Simulation summary

Compound; Symmetry; System; Method; Remark; Result
molybdenum (100) surface, bare before adsorption, with 7.6 × 10¹⁴ Br atoms/cm² adsorbed; -; 0.79 nm² cell; r2SCAN+rVV10; r2SCAN+rVV10's magnetism here may be an artefact; "Q_Bader (mean) of added Br bound to 4 Mo -0.54 e; average Br–Mo distance for added Br with 4 bonded Mo neighbours 2.816 Å"
initially bare Ir(100), after adsorbing 20.4 F per nm²; -; reaction F(g) → F(surface), 1.18 nm² cell; r2SCAN+rVV10; "this method missed its lab check; a rebuilt layer, which a real surface needn't reach"; mean ΔE_rxn from zero up to this coverage -3.30 eV
ScAl; Pm-3m; vacancy-mediated Mg diffusion, on Sc's site, paired with a vacancy of Sc, rich limits set by the pure elements or spontaneous vacancies, ignoring other compounds; r2SCAN; "this method missed its lab check; the whole cell distorts, so it may depend on the cell's size; an upper bound; diffusion in real samples may be far faster"; "activation energy for diffusion including vacancy formation in the scandium-rich limit 2.83 eV; activation energy for diffusion including vacancy formation in the aluminum-rich limit 1.85 eV"
interstitial H near the interface of amorphous Al2O3 on SnO(001); -; 0.0 Å into the SnO from interface 1, bonded to 1 O at charge +1, bonded to 1 Sn at charge -1; r2SCAN+rVV10; "one site in one model; shallow levels aren't counted; its depth differs with its charge"; charge state with the lowest formation energy at every Fermi level in the SnO gap 1 e
extra W atom in organosilicate glass (SiCOH), CH2 bridge fraction 25%; -; mean over cells' lowest sites; r2SCAN+rVV10 on r2SCAN geometries; "not checked against measurements; the glass is a bond-switching model"; "charge-state transition level (+2/+1) referenced to the VBM 0.75 eV; charge-state transition level (+1/0) referenced to the VBM 1.94 eV"
gas-phase abstraction Pt(CH3)2(cod) + NH2 → Pt(cyclo[CH2CH2CHCHCH2CHCHCH])(CH3)2 + NH3; -; cod: 1,5-cyclooctadiene; ωB97M-V//ωB97X-D3(BJ); this method missed its lab check on activation energies; enthalpy of activation at 298 K (doublet pathway, from separated reactants) 17.5 kJ mol⁻¹
SiO2 (amorphous, surface OH: 4.1 nm⁻²); -; band of the O-H stretch of OH bonded to Si (2 modes per cell) at the reacting site before the step O-H* + SiMe3(OMe) → O-SiMe2(OMe)* + CH4, 1.5 nm² cell; PBEsol; "not checked against measurements; one small patch, and a learned potential made the glass; rough, from few k-points"; IR band intensity per simulation cell (sum over both field directions parallel to the surface) 110 km/mol
a-InGaZnO (In:Ga:Zn = 3:2:1); -; "O atom (bonded to 3 In and 1 Zn; 3.15 Å from the defect) at an O vacancy (charge +2; the missing O was bonded to 2 In, 1 Ga and 1 Zn; nearest metals In at 2.3 Å, In at 2.3 Å, Ga at 2.3 Å, Zn at 2.4 Å and Ga at 3.6 Å)"; HSE06 on r2SCAN geometries; "such values missed their lab check; a learned potential made the glass; includes a lasting rearrangement of the glass"; ¹⁷O quadrupolar coupling constant C_Q -4.59 MHz
amorphous InGaZnO4 (cooled at 3 K/ps); -; "Ga atom (bonded to 6 O; 3.77 Å from the defect) at interstitial H (charge -1; as H on metal; nearest metals In at 1.8 Å, Zn at 2.5 Å, Ga at 2.9 Å, In at 3.1 Å and Ga at 3.1 Å)"; HSE06 on r2SCAN geometries; "such values missed their lab check; a learned potential made the glass; usually not the lowest form at this charge; includes a lasting rearrangement of the glass"; C_Q(⁷¹Ga) 10.8 MHz
Mg substituting for Sc at the Σ5 (310)[001] symmetric tilt grain boundary in L12 Al3Sc; -; most stable site, one solute atom per 1.06 nm²; r2SCAN; -; "r_min(Mg–Al) measured from the solute 2.94 Å; r_min(Mg–Sc) measured from the solute 3.31 Å; Mg solute charge from Bader analysis 1.52 e; Voronoi atomic volume of segregated Mg 21.2 Å³"
AlN (wurtzite), Y content 33.3% of cation sites; -; (0001) film at -1% biaxial strain, one quasi-random Al32Y16N48 cell, lowest unconstrained path found for polarization reversal in 48 formula units; r2SCAN; not checked against measurements; ferroelectric switching energy barrier 18.8 meV per formula unit
amorphous Ga-Zn-O with Ga:Zn = 1:5; -; O atom (of those within 4 Å) whose 1s level changes most at an O vacancy (charge 0); r2SCAN with half a core hole; "such values missed their lab check; a learned potential made the glass; some sites include a lasting rearrangement of the glass"; "onset energy E_onset of the O K absorption edge at 0.25 Mb (average of the 3 sites with a first coordination shell of 3 Zn, 1 eV broadening, calibrated against the measured ZnO peak) 531.36 eV; onset energy E_onset of the O K absorption edge at 0.25 Mb (average of the 9 sites with a first coordination shell of 4 Zn, 1 eV broadening, calibrated against the measured ZnO peak) 531.57 eV; centroid of the O K-edge X-ray absorption spectrum between 528 and 548 eV, broadened by 1 eV, aligned to the experimental peak of ZnO and averaged over 28 sites 538.93 eV; centre of gravity of the oxygen K-edge X-ray absorption from 528 to 548 eV, with 1 eV broadening and the energy scale set by the measured ZnO peak, smallest of 28 site values 538.59 eV; O K-edge absorption centroid (528–548 eV, 1 eV broadening, calibrated to the measured ZnO peak, maximum over 28 sites) 539.25 eV; 1-standard-deviation spread in the center of gravity of the O K-edge absorption spectrum over 28 sites 0.16 eV"